First-principles data

an interstitial O2 molecule in amorphous In-Ga-Zn oxide (In:Ga:Zn = 3:2:1) was studied in HSE06 (relaxed in HSE06) (remark: a learned potential made the glass; not checked against measurements; it may sooner change its charge at most sites; a lower hop is often missed; one hop doesn't show how mobile it is; the sites that gave a value needn't be typical), where its standard deviation across sites next to voids of the minimum single-jump diffusion barrier of O2 (q = 0) equals 0.30 eV.

Within finite-field PBEsol, those unreacted O-H bonds that were held in place (2 per cell) around the step O-H* + SiH3(NiPr2) → O-SiH3* + HNiPr2 on amorphous SiO2 slab bearing 4.1 OH per square nanometer of surface (1.5 nm² surface cell) (remark: not checked against measurements; one small patch, and a learned potential made the glass; each bond is taken as a local mode) is found to have a total IR intensity of their stretching modes before the reaction step (electric field normal to the surface) of 32 km/mol.

wz-GaN:Be,Ge with 12.5% Be and 12.5% Ge as percentages of all cation sites (σ = 0, single SQS configuration, Ga36Be6Ge6N48) was studied in r2SCAN+rVV10, where its mean Bader net atomic charge on gallium equals 1.66 e, its mean Bader net atomic charge on germanium equals 2.07 e, its mean Bader net atomic charge on beryllium equals 1.73 e and its mean Bader net atomic charge on nitrogen equals -1.72 e.

one H atom on defective freestanding ML 1H-WS2 (single S vacancy in the top plane) was studied in RPBE-D3(0) on r2SCAN+rVV10 geometries (remark: barely checked against measurements), where its energy of the most stable site referenced to the pristine-sheet adatom equals -1.92 eV.

Within PBEsol, niobium trialuminide (I4/mmm, tetragonal) (D022 lattice held at a constant hydrostatic pressure of 4 GPa and strained in tension along [001], other stresses relaxed, stress and strain counted from the state at pressure) is found to have a σ_true at 1% tensile strain of 2.86 GPa, a σ_true at 2.5% tensile strain of 6.98 GPa, a σ_true at 5% tensile strain of 13.3 GPa, a σ_true at 7.5% tensile strain of 18.8 GPa, a σ_true at 10% tensile strain of 23.5 GPa and a σ_true at 12.5% tensile strain of 27.4 GPa.

Within PBEsol + defect scattering theory, the complex formed by an O interstitial defect and a vacant Ti site in titanium monosilicide (Pnma, orthorhombic) (remark: not checked against measurements; only the initial slope, as a whole at.% may add far less) is found to have an average residual resistivity per at.% over crystal directions, dilute limit of 108 μΩ cm per at.%.

The complex formed by a Ca dopant on a Zr site and a Ta dopant on a Zr site in baddeleyite (zirconia) (charge -2, spin 1/2, about C1 symmetry, nucleus: Ta with 7 O at 1.97 to 2.25 Å, part of the defect and with the most spin) was studied in PBEsol on HSE06 geometries (remark: transition-metal guests' couplings missed their lab check; much of the isotropic part may be the PAW potential's error; the PAW potential made test molecules' isotropic parts too large; the orbital term is left out, and may be large; the isotropic part lacks core polarization), where its A_iso(¹⁸¹Ta) equals -217 MHz.

Within ωB97M-V//r2SCAN+rVV10, the ligand transfer F* + HCOOH → HCOO* + HF, which hands HCOO to a top Zn atom (originally bonded to 5 F) on (110) facet of ZnF2 (1.65 nm² supercell) (remark: not checked against measurements; the product has a lower form) is found to have an overall reaction energy, separated reactants to separated products of -0.16 eV and a desorption energy of the volatile product of 0.64 eV.

Within r2SCAN, the complex formed by a Sc dopant on a Ga site and a Sn dopant on a Ga site in hexagonal gallium nitride (charge +1, atom: Sc with 4 N at 2.04 to 2.10 Å, part of the defect) is found to have a ground-state Bader charge of Sc of 1.88 e.

The complex formed by a S dopant on an O site and a H interstitial defect in m-hafnium oxide (at the O site with 3 Hf neighbors (average distance 2.08 Å), spin moment 1 μB in the +2 charge state and 0 μB in the +1 charge state) was studied in HSE06 (remark: it has rearranged away from the named sites; one charge is never the lowest (negative U); from an extrapolated curve; such barriers missed their lab check, and real ones can be far lower), where its classical electron capture barrier at charge +2 from the configuration coordinate diagram equals 1.21 eV.

Within r2SCAN ΔSCF on HSE06 geometries, an O atom (bonded to 3 Al at 1.74 to 1.91 Å; 2.8 Å from the defect's centre; 3.2 Å into the amorphous Al2O3 from the interface) at an O vacancy with added N (charge 0; spin moment 1 μB; 5.3 Å into the amorphous Al2O3 from the interface) in a stack of amorphous Al2O3 on amorphous In3GaZn2O8 (remark: atoms' shifts narrowly missed their lab check; one small model of the interface; the mean of any spin-split line) is found to have an O 1s chemical shift from the average binding energy in the bulk-like region of the amorphous Al2O3 in the absence of the defect of -0.42 eV.

A Ta interstitial defect in dinickel silicide (Pnma, orthorhombic) was studied in PBEsol on r2SCAN geometries (remark: not checked against measurements; the whole cell distorts, so it may depend on the cell's size; it pushes an atom of Ni off its site), where its solution energy of Ta relative to bulk Ta equals 3.98 eV.